crystal & symmetry & functional & result \\
\hline
Co1 Ge2 Yb1 & Cmcm & DFT-r2SCAN & enthalpy of formation -0.51 eV/atom \\
Sc5 Zr1 & Amm2 & DFT-r2SCAN & bulk modulus K 62 GPa \\